[r²SCAN] hexagonal Eu2Ge3Zn [P63/mmc, hexagonal], (10-14) slab: workfunction = 3.7 eV
[r2SCAN+rVV10] triclinic AgF6Ge [P-1, triclinic]: heat of formation = -2.2 eV per atom
[AFQMC on cohesion (with the RPA's size correction)] beta-AlNaO2: cohesive energy from auxiliary-field quantum Monte Carlo = 5.41 eV per atom, fraction of the cohesive energy due to electron correlation = 29 %
[r²SCAN] Ba3Cr2WO9 [P63/mmc], (11-20) surface: surface energy γ = 1.2 J m-2
[r2SCAN+rVV10] monoclinic HO8V3 [P21/m, monoclinic]: density ρ = 3.56 g/cm^3, energy relative to competing phases = 27 meV atom⁻¹, cohesive energy = 5.63 eV per atom
[r²SCAN] tetragonal AlIn4Ti5 [P4/mmm, tetragonal], (105) slab: surface energy γ = 1.2 J m-2
[r²SCAN] Na4SiO4 [P-1]: heat of formation = -2.3 eV per atom [measured: formation enthalpy -2083 kJ/mol (298 K)]
[r²SCAN] tetragonal KNi2S2 [I4/mmm, tetragonal], (103) slab: surface energy γ = 0.4 J m-2
[r²SCAN] hexagonal C2GaNb4 [P63/mmc, hexagonal], (0001) slab: workfunction = 4.7 eV
[r²SCAN] cubic IrNi4Ta [F-43m, cubic]: net magnetic moment μ = 0.3 Bohr magnetons per atom
[r²SCAN] cubic Ba2O6SbSc [Fm-3m, cubic]: heat of formation = -3.0 eV per atom
[r2SCAN+U] AgCoF5 [C2/c]: density ρ = 4.54 g/cm^3, energy relative to competing phases = 5 meV atom⁻¹
[r²SCAN] tetragonal Au3NiSc4 [P4/mmm, tetragonal], (110) slab, no spin: surface energy γ = 1.2 J m-2
[r²SCAN] VNiGe [Pnma], (210) surface: surface energy γ = 1.8 J m-2
[r²SCAN] Mn3GeC [Pm-3m]: density ρ = 6.48 g/cm^3, energy relative to competing phases = 53 meV atom⁻¹, cohesive energy = 4.33 eV per atom, N(EF) = 0.67 per eV per atom
[r²SCAN] Mn5Si3-type Nb5Si3, (0001) slab, another cut: surface energy γ = 2.1 J m-2